Relaxed structures from a DFT study of these cases:
- an In dangling bond (backed by two P and one O) with added OH near the interface of Al2O3 on In-terminated InP(001)
- an In dangling bond (backed by two P and one O) near the interface of Al2O3 on In-terminated InP(001)

They can include metastable forms and reference structures, such as a clean host or a free molecule. Learned potentials proposed many of the starting structures, and made any amorphous part.

A periodic cell (Al58H2In56O99P48), relaxed in HSE06:
263
Lattice="11.8136 0 0 0 11.8136 0 0.3338 0.4991 31.6408" pbc="T T T"
In 6.433 5.708 0.017
In 0.511 0.134 0.072
O 7.868 10.819 0.1
In 8.984 3.062 0.157
In 2.746 3.317 0.238
In 11.488 6.314 0.176
In 6.072 0.03 0.43
In 8.916 9.224 0.902
In 2.931 9.096 0.985
P 4.514 4.746 1.568
P 7.415 1.771 1.705
P 10.287 4.653 1.703
P 1.535 1.713 1.825
P 1.355 7.423 1.846
P 7.313 7.481 1.776
P 10.633 10.774 1.861
P 4.546 10.638 2.041
In 5.897 3.267 3.15
In 8.963 0.305 3.209
In 11.817 3.199 3.19
In 3.055 6.078 3.221
In 8.843 6.092 3.261
In 0.037 9.115 3.319
In 2.97 0.33 3.386
In 5.971 8.99 3.368
P 4.529 1.782 4.747
P 1.534 4.629 4.689
P 7.373 4.642 4.743
P 10.352 7.587 4.719
P 7.491 10.574 4.688
P 10.361 1.778 4.751
P 4.414 7.588 4.783
P 1.541 10.566 4.794
In 5.989 0.231 6.173
In 11.834 0.256 6.198
In 2.994 3.195 6.218
In 8.875 3.207 6.229
In 5.933 6.129 6.23
In 11.874 6.13 6.169
In 8.915 9.093 6.203
In 2.992 9.101 6.27
P 1.515 1.715 7.683
P 7.424 1.706 7.698
P 4.456 4.665 7.707
P 10.382 4.682 7.674
P 1.499 7.608 7.695
P 7.417 7.632 7.678
P 4.496 10.593 7.682
P 10.376 10.578 7.681
In 8.906 6.161 9.147
In 2.994 0.239 9.155
In 8.906 0.234 9.167
In 5.944 3.191 9.165
In 11.848 3.196 9.153
In 2.981 6.14 9.169
In 5.945 9.103 9.164
In 11.837 9.095 9.159
P 4.462 1.721 10.634
P 10.383 1.716 10.639
P 1.49 4.684 10.642
P 7.425 4.69 10.625
P 4.471 7.609 10.633
P 10.377 7.615 10.649
P 1.494 10.583 10.625
P 7.423 10.574 10.638
In 11.846 0.238 12.137
In 5.967 0.267 12.101
In 2.971 3.199 12.088
In 8.918 3.226 12.089
In 5.956 6.152 12.131
In 2.948 9.066 12.065
In 8.881 9.08 12.105
In 11.842 6.146 12.154
P 4.442 10.554 13.472
P 1.493 1.765 13.587
P 7.444 1.776 13.561
P 4.454 4.657 13.571
P 10.379 4.65 13.633
P 1.5 7.642 13.626
P 7.45 7.605 13.629
P 10.324 10.567 13.583
In 3.02 0.24 14.931
In 8.893 0.288 15.046
In 5.942 9.178 14.976
In 5.907 3.176 15.054
In 2.955 6.087 15.055
In 8.924 6.109 15.137
In 11.743 9.068 15.084
In 11.852 3.203 15.163
P 4.577 7.56 16.424
P 1.407 10.713 16.384
P 4.604 1.507 16.462
P 7.234 10.799 16.459
P 10.431 1.611 16.616
P 7.38 4.625 16.607
P 1.498 4.719 16.621
P 10.429 7.518 16.674
In 2.857 8.979 17.451
In 8.758 9.149 17.525
In 3.007 2.978 17.668
In 8.82 3.014 17.98
In 6.277 6.455 17.989
In 0.343 0.419 18.188
O 1.373 7.815 18.37
In 6.03 0.388 18.46
In 11.93 6.081 18.458
O 7.259 8.127 18.596
O 1.5 2.022 18.804
O 10.11 4.51 18.752
O 7.797 1.487 19.111
O 4.414 3.286 19.168
O 2.648 10.03 19.297
H 10.66 4.08 19.418
O 8.605 10.234 19.359
O 4.282 0.645 19.743
O 3.453 5.986 19.67
Al 1.256 8.878 19.75
O 5.614 10.245 19.812
Al 7.113 9.299 19.927
O 0.739 4.584 19.959
Al 4.619 4.783 20.011
O 6.107 5.773 19.976
O 11.387 9.319 20.014
O 11.515 11.773 20.09
Al 1.131 2.9 20.276
Al 10.083 10.64 20.328
Al 3.934 10.794 20.288
O 11.659 6.919 20.642
Al 4.357 2.19 20.748
Al 7.958 1.423 20.934
O 11.371 2.472 20.984
O 6.235 2.148 21.104
Al 3.093 6.772 21.137
O 2.222 8.261 21.109
O 9.51 0.446 21.322
O 2.599 2.896 21.26
Al 0.442 5.499 21.42
O 7.129 8.22 21.383
Al 6.19 6.689 21.539
Al 10.914 8.323 21.515
O 8.527 3.069 21.649
O 4.752 3.983 21.598
O 9.524 9.544 21.619
Al 11.342 0.788 21.79
O 3.128 10.619 21.957
Al 6.661 3.655 22.11
O 2.112 5.63 22.143
O 4.533 6.894 22.146
O 7.296 11.941 22.115
Al 10.238 3.252 22.151
O 4.265 1.119 22.335
O 10.907 4.879 22.415
O 1.213 0.898 22.532
Al 3.048 4.054 22.607
O 6.9 5.415 22.556
O 9.812 7.376 22.646
Al 2.121 9.223 22.612
Al 8.423 8.559 22.689
O 0.304 9.023 22.686
Al 5.942 1.036 22.797
Al 8.928 11.495 22.995
Al 2.824 12.106 22.978
O 10.822 11.442 23.19
O 10.948 2.279 23.441
O 6.49 2.642 23.546
Al 10.207 6.013 23.657
O 1.578 3.708 23.767
O 2.86 8.087 23.781
O 4.122 4.734 23.873
O 8.499 9.969 23.863
Al 1.007 2.017 23.954
Al 3.785 6.546 23.965
O 7.557 7.691 24.031
Al 11.74 10.203 23.973
O 8.798 1.093 24.144
Al 7.2 5.993 24.248
O 1.756 10.313 24.219
O 2.753 1.213 24.526
O 8.894 5.177 24.452
O 6.127 0.41 24.573
O 11.681 6.347 24.601
Al 7.296 1.717 24.784
Al 1.143 5.086 24.872
O 5.263 6.814 24.887
Al 10.243 1.63 25.107
Al 2.371 8.958 25.241
Al 8.135 8.947 25.296
O 12.028 1.413 25.41
Al 4.991 4.587 25.403
O 6.739 4.751 25.422
O 2.58 5.93 25.386
O 10.965 9.558 25.413
O 6.325 9.56 25.598
O 9.411 7.581 25.755
Al 8.467 4.12 25.91
Al 11.331 7.759 25.877
O 10.167 3.313 25.982
Al 3.654 1.406 26.052
O 4.56 2.982 26.129
Al 5.375 8.154 26.062
Al 6.049 11.243 26.056
O 7.786 2.483 26.23
O 1.216 8.308 26.374
O 3.697 8.748 26.359
O 9.695 0.462 26.496
O 1 4.278 26.455
O 4.542 11.832 26.731
O 8.564 9.718 26.894
Al 10.24 10.515 26.884
Al 0.719 0.973 26.998
O 4.465 5.33 27.03
Al 2.584 5.083 27.145
Al 11.378 3.589 27.247
O 11.067 6.539 27.207
Al 9.303 6.643 27.241
O 12.033 11.174 27.244
O 2.359 1.438 27.299
O 6.535 7.454 27.259
O 8.62 5.047 27.445
O 6.904 12.083 27.411
Al 8.392 1.289 27.592
Al 2.571 8.086 27.743
Al 4.778 3.647 27.892
O 11.511 1.993 28.047
O 1.902 6.426 28.109
Al 5.527 6.327 28.277
Al 7.644 8.859 28.254
O 3.038 3.79 28.367
O 10.796 9.426 28.42
O 4.132 7.553 28.538
Al 5.362 12.179 28.53
O 4.855 2.079 28.625
O 6.131 4.627 28.645
Al 12.065 6.134 28.565
O 6.086 9.681 28.645
O 8.53 2.683 28.747
O 8.824 7.474 28.663
O 11.655 4.43 28.824
O 1.979 9.528 28.849
Al 0.388 10.37 28.775
Al 3.037 1.924 28.931
Al 7.856 4.257 28.915
O 9.189 12.138 29.046
O 3.668 11.945 29.322
Al 10.643 1.225 29.422
Al 5.155 8.553 29.57
Al 9.997 8.404 29.675
O 11.462 7.109 29.82
O 8.471 9.548 29.752
O 6.079 7.082 29.948
O 11.774 11.712 29.905
Al 3.008 10.505 29.959
Al 8.014 11.208 29.982
O 6.423 12.041 30.021
O 1.715 2.144 30.14
Al 0.554 3.491 30.179
O 8.093 4.825 30.63
O 10.885 2.494 30.724
O 4.15 9.374 30.709
H 4.256 3.033 30.86
O 1.269 4.728 31.207
O 10.357 8.444 31.429
O 2.108 10.845 31.422
